Simulation summary

trigonal ordered AgGaS<sub>0.5</sub>Se<sub>1.5</sub> (No. 156)
functional: PET-OMAD-S (machine-learned potential)
remark: doubtful: it includes the strain energy of another functional's geometry
formation energy per atom: -0.1 eV atom⁻¹

Bi2FeAlO6 (Pmm2)
functional: hybrid DFT (HSE06)
remark: not the ground state
magnetization M: 0.5 μB/atom

trigonal InGaAlP<sub>3</sub> (No. 156), (0001)-plane biaxial strain: +2%
functional: TASK
hole effective mass (harmonic mean over directions): 0.291 m₀

trigonal ordered W<sub>0.25</sub>Mo<sub>0.75</sub>S<sub>0.75</sub>Se<sub>1.25</sub> (No. 156), (0001)-plane biaxial strain: -3%
functional: GFN1-xTB (tight binding)
remark: doubtful: it relaxed to a cell whose proportions differ from the given one's by over 8%
cell volume per atom: 18 Å^3/atom

tetragonal BaNi<sub>2</sub>As<sub>2</sub> (No. 139), +2.4% axial strain along [110] at fixed cross-section
functional: DFT-PBEsol
DOS within ~0.2 eV of E<sub>F</sub>: 0.741 states/eV per atom
E<sub>strain</sub>: 3.178 meV/atom
applied uniaxial stress (σ > 0 for tension): 2.287 GPa

trigonal silicon diselenide (SiSe<sub>2</sub>) (No. 164)
functional: PBEsol+D3(BJ)
remark: doubtful: it includes the strain energy of another functional's geometry
energy difference ΔE with respect to the Ibam phase: -87.61 meV/atom

C40 CrSi2 (P6222), at 1.5 GPa
functional: DFT (r2SCAN)
calculated band gap: 0.6 eV
expt.: CrSi2 (C40, P6222) at ambient pressure: band gap 0.35 eV (thermal gap, resistivity and Hall effect)

tetragonal lead iron tantalate (Pb<sub>2</sub>FeTaO<sub>6</sub>) (No. 123), (001)-plane biaxial strain: +2.4%
functional: DFT-PBEsol
remark: not the ground state
calculated band gap: 0.0 eV

rhombohedral ordered In<sub>0.2</sub>Al<sub>0.8</sub>Sb (No. 160)
functional: DFT-PBEsol
cell volume per atom: 30 Å^3/atom

tetragonal MnCuAlSn (No. 99), ε<sub>biax</sub> = +3.6% in the (001) plane, all other strains zero
functional: DFT-PBE
DOS within ~0.4 eV of E<sub>F</sub>: 0.543 states/eV per atom
maximum spin magnetic moment on a single atom: 2.850 Bohr magnetons

α-Ga2O3 (R-3c)
functional: DFT-PBEsol
remark: doubtful: it includes the strain energy of another functional's geometry
formation energy per atom: -1.9 eV atom⁻¹
expt.: Ga2O3 (C2/m): formation enthalpy -259.9 kcal/mol (298 K)

hexagonal V<sub>2</sub>SiN<sub>2</sub>S<sub>2</sub> (No. 187), (0001)-plane biaxial strain: -0.8%
functional: DFT-PBE
strain perpendicular to the (0001) plane: 0.300 %